| Compound | Symmetry | Case | Method | Result |
|---|---|---|---|---|
| ordered Cd0.2Hg0.4Zn0.4Se | I-4m2, tetragonal | -1% biaxial strain in the (001) plane | DFT (r2SCAN) | wavenumber of the lowest-lying optical phonon at the Brillouin zone centre (negative if imaginary) 18.92 1/cm |
| SrAgIn | Imm2, orthorhombic | -0.75% biaxial strain in the (001) plane | PET-OMAD-S (machine-learned potential) | wavenumber of the lowest-lying optical phonon at the Brillouin zone centre (negative if imaginary) 59.23 1/cm |
| Mn2P | I4/mcm | - | DFT (r2SCAN) | wavenumber of the lowest-lying optical phonon at the Brillouin zone centre (negative if imaginary) 175.9 1/cm |
| ZrIn3 | I4/mmm | +1.2% biaxial strain in the (001) plane | PET-MAD-S 1.6 (machine-learned potential) | wavenumber of the lowest-lying optical phonon at the Brillouin zone centre (negative if imaginary) 85.38 1/cm |
| ZrAg5 | P-62m, hexagonal | - | PET-OMAD-S (machine-learned potential) | wavenumber of the lowest-lying optical phonon at the Brillouin zone centre (negative if imaginary) 71.96 1/cm |
| TaVGe | Imma | - | MACE-MPA-0 (machine-learned potential) | wavenumber of the lowest-lying optical phonon at the Brillouin zone centre (negative if imaginary) 72.15 1/cm |
| Al4N3P | P-43m, cubic | at 4 GPa | DFT (PBEsol) | wavenumber of the lowest-lying optical phonon at the Brillouin zone centre (negative if imaginary) 235.6 1/cm; κ_l,avg (300 K) 72.70 W/(m·K); orientation-averaged phonon thermal conductivity at 300 K for isotopically pure material 72.73 W/(m·K) |
| Cd2SnO4 | Pbam | -2.4% biaxial strain in the (100) plane | DFT (PBEsol) | wavenumber of the lowest-lying optical phonon at the Brillouin zone centre (negative if imaginary) 74.10 1/cm |
| NiCu3In2 | P-3m1, trigonal | - | DFT (r2SCAN) | wavenumber of the lowest-lying optical phonon at the Brillouin zone centre (negative if imaginary) 77.20 1/cm |
| ScAl3O6 | P-6m2, hexagonal | - | SevenNet-l3i5 (machine-learned potential) | wavenumber of the lowest-lying optical phonon at the Brillouin zone centre (negative if imaginary) -161.4 1/cm |
| AuCuAl2O4 | P-6m2 | - | DFT (PBEsol) | wavenumber of the lowest-lying optical phonon at the Brillouin zone centre (negative if imaginary) 71.62 1/cm; average ε_∞ 7.295; κ_l,avg (300 K) 34.29 W/(m·K); in-plane (⊥ c) lattice thermal conductivity at 300 K 39.85 W/(m·K); κ_L along the c axis at 300 K 23.17 W/(m·K); orientation-averaged phonon thermal conductivity at 300 K for isotopically pure material 34.52 W/(m·K) |
| LiCdAlS3 | Cm, monoclinic | - | DFT (PBEsol) | wavenumber of the lowest-lying optical phonon at the Brillouin zone centre (negative if imaginary) 69.42 1/cm; average ε_∞ 4.969; long-wavelength refractive index n_∞ averaged over polarisation directions 2.229 |
| Nb2MoRu | Fm-3m, cubic | - | DFT (PBEsol) | wavenumber of the lowest-lying optical phonon at the Brillouin zone centre (negative if imaginary) 192.2 1/cm |
| ordered InBr2I0.5Cl0.5 | Cm, monoclinic | on the lattice of Sc2Br4ICl | r2SCAN+D3(BJ) | wavenumber of the lowest-lying optical phonon at the Brillouin zone centre (negative if imaginary) 52.96 1/cm |
| Cs3TlF4 | R3m | +2% biaxial strain in the (0001) plane | hybrid DFT (HSE06) | wavenumber of the lowest-lying optical phonon at the Brillouin zone centre (negative if imaginary) 36.86 1/cm |
| wurtz-stannite Cu2CdSiSe4 | - | +2% uniaxial strain along [100], other dimensions held | PET-OMat-S (machine-learned potential) | wavenumber of the lowest-lying optical phonon at the Brillouin zone centre (negative if imaginary) 31.53 1/cm |